DFT results

Q: What does GGA-PBEsol give for cadmium mercury telluride (Cd3HgTe4) in Cm?
A: The cell volume per atom is 34.0 A^3/atom.

Task: estimate the GGA-PBEsol result for NbTa7C2N2 in Pm ((010) in-plane biaxial strain of -1.2%).
Answer: density of electronic states g(E) within roughly 0.4 eV on either side of the Fermi level 0.355 states/eV per atom, energy difference ΔE with respect to the unstrained lattice 6.844 meV atom⁻¹ and half-trace of the in-plane stress tensor (compression negative) -6.772 GPa

Task: estimate the DFT-LDA result for an ultrathin sheet of indium sulfide (InS).
Answer: in-plane ⟨Y_2D⟩ 57.88 N/m

Task: estimate the PET-MAD-S 1.6 (machine-learned potential) result for B1 InSb.
Answer: formation energy per atom -0.05 eV atom⁻¹
Experimentally, InSb (ZnS type, F-43m) has a formation enthalpy of -30.7 kJ/mol (298 K).